First-principles data

bare Mo(110) versus 4H-SiC(0001), with one H on each top Si atom, initial uptake of bis(ethylbenzene)molybdenum with no inhibitor, precursor supplied at 10 Pa by transition-state theory on optB88-vdW//r2SCAN+rVV10 (no better than guessing on published processes) (remark: r2SCAN+rVV10 missed its lab check on sticking probabilities; first steps on ideal surfaces, not a film's selectivity; this approach missed its lab check on selectivity; uptake on H-terminated SiC may be too low; uptake on Mo(110) may be too high) -> lg of the Mo(110)/H-terminated SiC uptake rate ratio at 150 °C 19.3, lg of the Mo(110)/H-terminated SiC uptake rate ratio at 250 °C 16.5, lg of the Mo(110)/H-terminated SiC uptake rate ratio at 350 °C 14.6